CaPt3B in P-6m2, neutral missing platinum atom, 30-atom cell by DFT (PBEsol) -> DOS within ~0.4 eV of E_F 0.232 states/eV per atom
Mg2ZrRh in F-43m, neutral missing magnesium atom (next to 4 Mg and 4 Zr), 32-atom cell by DFT (r2SCAN) -> DOS within ~0.4 eV of E_F 0.680 states/eV per atom
MgPtAs in F-43m, neutral As-on-Pt antisite, 48-atom cell by hybrid DFT (HSE06) (remark: doubtful) -> DOS within ~0.4 eV of E_F 0.308 states/eV per atom
Cr3Si-type Nb3Pt, chromium replacing niobium, 1 in 24 by DFT (LDA) -> DOS within ~0.4 eV of E_F 1.102 states/eV per atom, spin polarization ratio near the Fermi energy 1.45 %, net μ_spin per cell 2.457 μ_B, largest atomic spin magnetic moment 1.835 μ_B
Cu11In9 in P2/m, lead replacing indium (site 1 of 5), 1 in 18 by BLYP -> DOS within ~0.4 eV of E_F 0.258 states/eV per atom
D019 MoIr3, cobalt replacing molybdenum, 16.7% Co by optB88-vdW (remark: doubtful: the run may have ended in a false, metastable or unconverged electronic or spin state) -> DOS within ~0.4 eV of E_F 0.800 states/eV per atom, net μ_spin per cell 0.001 μ_B, largest atomic spin magnetic moment 0.002 μ_B
ZrTiB4 in P6/mmm by DFT (r2SCAN) -> DOS within ~0.4 eV of E_F 0.123 states/eV per atom
Mn2CoGa in F-43m, copper replacing cobalt, 1 in 8 by DFT (PBEsol) (remark: doubtful) -> DOS within ~0.4 eV of E_F 0.564 states/eV per atom, spin polarization ratio near the Fermi energy 38.23 %, net μ_spin per cell 14.95 μ_B, largest atomic spin magnetic moment 2.604 μ_B
Ti2WPd3Ge3 in Amm2, neutral missing palladium atom (site 1 of 2), 36-atom cell by DFT (PBEsol) -> DOS within ~0.4 eV of E_F 0.738 states/eV per atom
Mg2Y3 in P4/mmm, neutral Mg vacancy (site 1 of 2), 40-atom cell by r2SCAN+SOC -> DOS within ~0.4 eV of E_F 1.178 states/eV per atom
Pt3Cu8 in C2/m, Fe substituting for Pt (next to 11 Cu and 1 Pt), 1 in 9 by DFT (PBEsol) -> DOS within ~0.4 eV of E_F 0.444 states/eV per atom, spin polarization ratio near the Fermi energy -22.61 %, net μ_spin per cell 3.112 μ_B, largest atomic spin magnetic moment 2.882 μ_B
In2GaAs2Sb in P-3m1 by DFT (PBEsol) -> DOS within ~0.4 eV of E_F 0.474 states/eV per atom
Fe7Al4Ge6 in Im-3m, manganese replacing iron (6-fold site), 1 in 14 by DFT (r2SCAN) (remark: doubtful) -> DOS within ~0.4 eV of E_F 0.474 states/eV per atom, spin polarization ratio near the Fermi energy -35.19 %, net μ_spin per cell 19.06 μ_B, largest atomic spin magnetic moment 2.478 μ_B
MgZrSb2 in P-3m1, silver replacing magnesium, 1 in 9 by hybrid DFT (HSE06) -> DOS within ~0.4 eV of E_F 0.244 states/eV per atom
Ta3NbW4 in Pmmm by HLE17 -> DOS within ~0.4 eV of E_F 0.749 states/eV per atom
PtAuAl2 in P21/c by DFT (PBEsol) (remark: doubtful: it relaxed to a cell whose proportions differ from the given one's by over 8%) -> DOS within ~0.4 eV of E_F 0.235 states/eV per atom
Ag3In5 in Pmm2, neutral missing indium atom (site 3 of 5), 32-atom cell by DFT (PBEsol) -> DOS within ~0.4 eV of E_F 0.379 states/eV per atom
Rh4InSe8 in F-43m by OFR2 -> DOS within ~0.4 eV of E_F 0.574 states/eV per atom
NbPd5Al in P4/mmm, copper replacing palladium (11-fold site), 1 in 20 by HISS -> DOS within ~0.4 eV of E_F 0.293 states/eV per atom
LaYRu2Si2 in P4mm, strontium replacing lanthanum, 12.5% Sr by hybrid DFT (HSE06) -> DOS within ~0.4 eV of E_F 0.480 states/eV per atom
Sc3AsSe2 in C2/m by hybrid DFT (HSE06) -> DOS within ~0.4 eV of E_F 0.392 states/eV per atom, G_VRH 53.51 GPa, Hill Young's modulus E_H 133.6 GPa, ν (Hill average) 0.248, longitudinal sound velocity v_l (polycrystalline) 5.638 km/s, polycrystalline transverse sound velocity 3.264 km/s
NbVMo8Si6 in C2 by r2SCAN+SOC -> DOS within ~0.4 eV of E_F 0.599 states/eV per atom
TiPt4Pd3Si8 in Pm, ruthenium replacing platinum (site 3 of 4), 1 in 8 by hybrid DFT (HSE06) -> DOS within ~0.4 eV of E_F 0.262 states/eV per atom
Ti2CuAl in P3m1 by hybrid DFT (HSE06) -> DOS within ~0.4 eV of E_F 0.621 states/eV per atom